Calculated properties

amorphous 4:2:3 indium-gallium-zinc oxide, In atom (bonded to 6 O; 2.65 Å from the defect) at an O vacancy (charge +2; the missing O was bonded to 2 In, 1 Ga and 1 Zn; nearest metals Zn at 2.0 Å, In at 2.2 Å, Ga at 2.3 Å, In at 2.6 Å and Zn at 3.1 Å) | HSE06 on r2SCAN geometries (remark: such values missed their lab check, which had only other elements; a learned potential made the glass) | quadrupole coupling C_Q of ¹¹⁵In: 144 MHz
non-crystalline In-Ga oxide of metal composition In:Ga = 2:1, In atom (bonded to 6 O at 2.08 to 2.42 Å), quenched structure 1, no defects | HSE06 on r2SCAN geometries (remark: such values missed their lab check, which had only other elements; a learned potential made the glass) | quadrupole coupling C_Q of ¹¹⁵In: 354 MHz
non-crystalline In-Zn oxide of metal composition In:Zn = 1:1, In atom (bonded to 5 O at 2.03 to 2.21 Å), quenched structure 2, no defects | r2SCAN with semicore states (remark: such values missed their lab check, which had only other elements; a learned potential made the glass; the sign means little, as η is near 1) | quadrupole coupling C_Q of ¹¹⁵In: 221 MHz
amorphous 2:1:1 indium-gallium-zinc oxide, In atom (neighbours O at 2.05, 2.07, 2.19, 2.19 and 2.35 Å; nearest metal In at 3.21 Å; 2.08 Å from the defect) at an O vacancy (charge +2; the missing O was bonded to 1 In and 2 Ga; nearest metals In at 2.1 Å, Ga at 2.6 Å, Ga at 2.7 Å, Zn at 3.2 Å and In at 3.3 Å) | DFT (r2SCAN) (remark: such values missed their lab check, which had only other elements; a learned potential made the glass) | quadrupole coupling C_Q of ¹¹⁵In: -358 MHz | field-gradient asymmetry η: 0.87
amorphous In-Ga-Zn oxide (In:Ga:Zn = 4:1:1), In atom (bonded to 5 O and 1 H; to 5 O without the defect; 2.10 Å from the defect) at an O vacancy holding one H (charge +1; as H on metal; the missing O was bonded to 3 In and 1 Zn; nearest metals Zn at 1.9 Å, In at 2.1 Å, In at 2.2 Å, In at 2.4 Å and In at 3.6 Å) | LAK on r2SCAN geometries (remark: such values missed their lab check, which had only other elements; a learned potential made the glass) | quadrupole coupling C_Q of ¹¹⁵In: 211 MHz
amorphous In-Zn oxide (In:Zn = 5:1), In atom (bonded to 5 O at 2.06 to 2.16 Å), defect-free, quenched sample 2 | DFT (r2SCAN) (remark: such values missed their lab check, which had only other elements; a learned potential made the glass) | quadrupole coupling C_Q of ¹¹⁵In: -58 MHz | field-gradient asymmetry η: 0.20
amorphous InGaZnO₄, In atom (bonded to 6 O at 2.06 to 2.41 Å), quenched structure 3, no defects | HSE06 on r2SCAN geometries (remark: such values missed their lab check, which had only other elements; a learned potential made the glass; the sign means little, as η is near 1) | quadrupole coupling C_Q of ¹¹⁵In: -301 MHz
amorphous In₂O₃, In atom (bonded to 6 O; 2.52 Å from the defect) at interstitial H (charge +1; as a hydroxyl; nearest metals In at 2.5 Å, In at 2.5 Å, In at 2.6 Å, In at 2.7 Å and In at 2.8 Å) | HSE06 on r2SCAN geometries (remark: such values missed their lab check, which had only other elements; a learned potential made the glass) | quadrupole coupling C_Q of ¹¹⁵In: 129 MHz
amorphous 10:1:1 indium-gallium-zinc oxide, In atom (bonded to 4 O; to 5 O without the defect; 3.84 Å from the defect) at an O vacancy (charge +2; the missing O was bonded to 3 In; nearest metals In at 1.9 Å, In at 2.2 Å, In at 2.6 Å, In at 3.5 Å and In at 3.7 Å) | HSE06 on r2SCAN geometries (remark: such values missed their lab check, which had only other elements; a learned potential made the glass; the structure isn't a minimum in HSE06; includes a lasting rearrangement of the glass) | quadrupole coupling C_Q of ¹¹⁵In: -315 MHz
non-crystalline In-Zn oxide of metal composition In:Zn = 1:3, In atom (bonded to 5 O; 3.67 Å from the defect) at an O vacancy (charge +2; the missing O was bonded to 1 In and 3 Zn; nearest metals Zn at 2.0 Å, Zn at 2.3 Å, In at 2.6 Å, Zn at 2.7 Å and Zn at 3.3 Å) | HSE06 on r2SCAN geometries (remark: such values missed their lab check, which had only other elements; a learned potential made the glass) | quadrupole coupling C_Q of ¹¹⁵In: 228 MHz
amorphous In-Ga-Zn oxide (In:Ga:Zn = 3:1:2), In atom (bonded to 5 O; 3.97 Å from the defect) at an O vacancy holding two H (charge +2; as one H on metal and a hydroxyl; the missing O was bonded to 2 In, 1 Ga and 1 Zn; nearest metals In at 2.0 Å, In at 2.2 Å, Ga at 2.2 Å, Zn at 2.9 Å and Ga at 3.4 Å) | HSE06 on r2SCAN geometries (remark: such values missed their lab check, which had only other elements; a learned potential made the glass) | quadrupole coupling C_Q of ¹¹⁵In: -232 MHz
non-crystalline In-Ga oxide of metal composition In:Ga = 3:1, In atom (neighbours O at 2.16, 2.19, 2.20, 2.21 and 2.25 Å; H at 1.81 Å; nearest metal In at 3.24 Å; 1.81 Å from the defect) at interstitial H (charge -1; as H on metal; nearest metals In at 1.8 Å, In at 2.1 Å, In at 3.1 Å, In at 3.5 Å and In at 3.7 Å) | DFT (r2SCAN) (remark: such values missed their lab check, which had only other elements; a learned potential made the glass; usually not the lowest form at this charge; the sign means little, as η is near 1) | quadrupole coupling C_Q of ¹¹⁵In: -205 MHz | field-gradient asymmetry η: 0.96
amorphous 2:1:3 indium-gallium-zinc oxide, In atom (bonded to 5 O; to 4 O without the defect; 2.72 Å from the defect) at interstitial H (charge -1; as a hydroxyl; nearest metals Zn at 2.4 Å, Zn at 2.6 Å, In at 2.7 Å, In at 2.7 Å and Zn at 2.8 Å) | DFT (r2SCAN) (remark: such values missed their lab check, which had only other elements; a learned potential made the glass; it may ionize in a larger cell; metals trap two of the electrons, and in HSE06 such forms are almost never as stable as charge +1; includes a lasting rearrangement of the glass) | quadrupole coupling C_Q of ¹¹⁵In: -269 MHz | field-gradient asymmetry η: 0.88
amorphous 2:2:1 indium-gallium-zinc oxide, In atom (bonded to 6 O; 2.45 Å from the defect) at interstitial H (charge -1; as a hydroxyl; nearest metals Ga at 2.4 Å, In at 2.4 Å, Zn at 2.5 Å, Zn at 2.7 Å and In at 3.1 Å) | LAK on r2SCAN geometries (remark: such values missed their lab check, which had only other elements; a learned potential made the glass; metals trap two of the electrons, and in HSE06 such forms are almost never as stable as charge +1; includes a lasting rearrangement of the glass) | quadrupole coupling C_Q of ¹¹⁵In: 196 MHz
amorphous 1:4:1 indium-gallium-zinc oxide, In atom (bonded to 6 O; 3.75 Å from the defect) at interstitial H (charge -1; as a hydroxyl; nearest metals Ga at 2.4 Å, Zn at 2.5 Å, Zn at 2.5 Å, Ga at 2.8 Å and In at 3.0 Å) | HSE06 on r2SCAN geometries (remark: such values missed their lab check, which had only other elements; a learned potential made the glass; it may ionize in a larger cell; metals trap two of the electrons, and in HSE06 such forms are almost never as stable as charge +1) | quadrupole coupling C_Q of ¹¹⁵In: -305 MHz
amorphous In-Ga-Zn oxide (In:Ga:Zn = 1:1:2), In atom (with a share of the trapped electrons; neighbours O at 2.14, 2.20, 2.31 and 2.34 Å; nearest metal Zn at 2.75 Å; 1.69 Å from the defect) at an O vacancy holding one H (charge -1; as H on metal; the missing O was bonded to 2 In and 2 Zn; nearest metals In at 1.7 Å, Zn at 1.9 Å, Zn at 2.0 Å, Zn at 2.6 Å and Zn at 3.3 Å) | HSE06 on r2SCAN geometries (remark: such values missed their lab check, which had only other elements; a learned potential made the glass; it may ionize in a larger cell; metals trap two of the electrons, and in HSE06 such forms are almost never as stable as charge +1; includes a lasting rearrangement of the glass; the sign means little, as η is near 1) | quadrupole coupling C_Q of ¹¹⁵In: -164 MHz | field-gradient asymmetry η: 0.94